PBEsol run on orthorhombic VTaB3 in Cmcm finished: enthalpy of formation = -0.8 eV atom⁻¹
r2SCAN+rVV10 run on cubic MnAl (manganese aluminum) in Pm-3m, Zn(Al) defect, substituted fraction x = 1/16 finished: density of states within about 0.4 eV of the Fermi energy = 0.508 states/eV per atom, spin polarisation near the Fermi level = -35.30 %, largest on-site spin moment = 3.388 μB
r2SCAN run on rhombohedral VHfCr2N4 in R3m finished: unit-cell edge length a = 3.047 angstrom, c = 29.18 angstrom, crystallographic density D_x = 8.268 g/cm^3, avg. NN distance r_NN = 2.108 angstrom, shortest nearest-neighbor distance = 2.088 angstrom
HSE06 run on Hf2GaAl3 in R-3m, neutral Al-on-Ga antisite, 24-atom cell finished: density of states within about 0.4 eV of the Fermi energy = 0.252 states/eV per atom
r2SCAN run on tetragonal Au12Pd3V in P4/mmm, Cu(Pd) defect (site 2 of 2), substituted fraction x = 1/6 finished: ΔE_sub = 0.3 eV
BEEF-vdW run on monoclinic GaZnAgS3 in Cm, Se(S) defect (next to 1 Ag, 1 Ga and 2 Zn), substituted fraction x = 1/18 (remark: doubtful: it includes the strain energy of another functional's geometry) finished: ΔE_sub = 0.3 eV
PET-OMat-S (machine-learned potential) run on hexagonal Cr3Nb2Si in P63/mmc, Cr(Nb) (q = 0) defect, relative to the pure elements, supercell of 36 atoms finished: E_form = 1.2 eV
BEEF-vdW run on Co4InO8 in F-43m, (001) surface, 12.2 Å film finished: magnetization M = 0.1 Bohr magnetons per atom
GAM run on hexagonal ZnLaSi(11-20) surface in P-6m2, 4.2-Å-thick slab finished: density of states within about 0.2 eV of the Fermi energy = 1.219 states/eV per atom
PBEsol+SOC run on Pd4Cu in Fmmm finished: density of states within about 0.4 eV of the Fermi energy = 1.397 states/eV per atom
HSE06+D3 run on monoclinic CuTeSeCl in P21/c, 2D sheet, N = 2 layers finished: conduction band minimum below the vacuum level = 4.0 eV
PBEsol+U run on monoclinic SnBi2FeO6(010) surface in P21/c, 9.0-Å-thick slab finished: magnetization M = 0.4 Bohr magnetons per atom